Compound & Theory & Remark & Base-10 logarithm of the limiting high-pressure rate constant k∞ in cm³ molecule⁻¹ s⁻¹ at 100 °C & Base-10 logarithm of the limiting high-pressure rate constant k∞ in cm³ molecule⁻¹ s⁻¹ at 200 °C & Base-10 logarithm of the limiting high-pressure rate constant k∞ in cm³ molecule⁻¹ s⁻¹ at 300 °C & Base-10 logarithm of the limiting high-pressure rate constant k∞ in cm³ molecule⁻¹ s⁻¹ at 400 °C \\
\hline
gas-phase formation of TiH2(CH3)Cl and SiH3Cl from TiH(CH3)Cl2 and SiH4 via ligand exchange & transition-state theory with Eckart tunneling on CCSD(T)//ωB97X-D3(BJ) & not checked against measurements; its basis overbinds saddles with such heavy atoms, so the barrier is probably too low & -28.8 & -25.5 & -23.4 & -21.9 \\